## the reaction Al(C2H5)3* → Al(C2H5)2* + C2H5* on Al/Ni-terminated NiAl(110) precovered with 2.4 acac per nm², 1.64 nm² cell, acac: acetylacetonate
r2SCAN+rVV10//rev-vdW-DF2 results
remark: the same calculation in rev-vdW-DF2 missed its lab check on clean surfaces' barriers
barrier height from the adsorbed reactant to the transition state: 1.17 eV
apparent activation energy relative to the gas-phase reactant: 0.05 eV

## diamond cubic Si (Fd-3m), Zn on Si's site next to interstitial H, in its lowest form at each charge
DFT-r2SCAN results
trace of the relaxation volume tensor for q = -1, EF at the VBM: 9.1 Å³
ΔV_rel (q = -1, EF = EC): 11.9 Å³
lower bound over defect orientations of the formation energy change per unit tensile biaxial strain in the (001) plane, charge -1, Fermi level at VBM: -75 meV/%
largest (most positive) strain derivative of the formation energy among defect orientations, (001) biaxial tension, charge state -1, Fermi level at the valence band maximum: -59 meV/%
strain derivative of the defect formation energy for uniaxial stress along [110] (tensile strain positive), charge state -1, EF at the VBM, minimum over defect orientations: -42 meV/%
max ∂E_form/∂ε for [110] uniaxial stress, tension positive, maximum taken over orientations, charge state q = -1, εF = VBM: -24 meV/%

## gas-phase ligand exchange Ir(CH2CHCHCH2)Cp + Al(CH3)3 → Ir(CH2CHCHCH2)(CH3) + Al(CH3)2Cp
transition-state theory with Eckart tunneling on PBE0-D3(BJ)//ωB97X-D3(BJ) results
remark: not checked against measurements; in ωB97M-V at 300 °C it's limited by the products' separation, so only an upper bound
log10 of the high-pressure-limit rate constant (cm³ molecule⁻¹ s⁻¹) at 100 °C: -32.8
log10 of the high-pressure-limit rate constant (cm³ molecule⁻¹ s⁻¹) at 200 °C: -27.6
log10 of the high-pressure-limit rate constant (cm³ molecule⁻¹ s⁻¹) at 300 °C: -24.2
log10 of the high-pressure-limit rate constant (cm³ molecule⁻¹ s⁻¹) at 400 °C: -22.3

## P_Se defect in freestanding single-layer 2H-WSe2 at +4% biaxial strain
DFT-HSE06 results
remark: a lower bound, as the guest's own compounds aren't counted; not checked against measurements
charge-neutral formation energy, W-rich limit, P from black phosphorus: 0.54 eV
charge-neutral formation energy, Se-rich limit, P from black phosphorus: 1.45 eV

## alpha-Al2O3 (R-3c), interstitial W, net spin 0 μB at charge 0 and 1 μB at charge -1
DD-r2SCAN results
remark: a lower electronic state was found; one charge is never the lowest (negative U); from an extrapolated curve; such values missed their lab check
energy released on relaxing charge state -1 from the equilibrium geometry of charge state 0 to its own: 3.04 eV

## metathesis reaction Hf(CH3)2I2 + Al(CH3)3 → Hf(CH3)3I + Al(CH3)2I in the gas phase
ωB97X-D3(BJ) results
molar reaction entropy ΔrS at T = 298 K and p = 1 bar: 19.0 J/(mol K)
change in zero-point energy on reaction: -2.9 kJ mol⁻¹

## Cu interstitial near the SiO2/Si(001) interface (model 2), 2.7 Å into the Si from interface 1, bonded to 1 O + 6 Si at charge +1, bonded to 1 O + 1 Si at charge -1
DFT-HSE06 results
remark: one site in one model; includes a wider rearrangement of the stack; its depth differs with its charge
ε(+1/-1) − E_VBM, Si: 0.96 eV
(+1/-1) charge transition level below the CBM of Si: 0.17 eV
(+1/-1) charge transition level above the VBM of amorphous SiO2: 4.71 eV
energy from the +1/-1 transition level up to the amorphous SiO2 CBM: 2.76 eV

## gas-phase protolysis Sc(Me-amd)3 + H2O2 → Sc(Me-amd)2(OOH) + HMe-amd, HMe-amd: N,N'-dimethylacetamidine, Me-amd: N,N'-dimethylacetamidinate
ωB97M-V//ωB97X-D3(BJ) results
Eckart tunnelling factor κ at 100 °C for the highest TS: 1
Eckart tunnelling factor κ at 200 °C for the highest TS: 1
Eckart tunnelling factor κ at 300 °C for the highest TS: 1
Eckart tunnelling factor κ at 400 °C for the highest TS: 1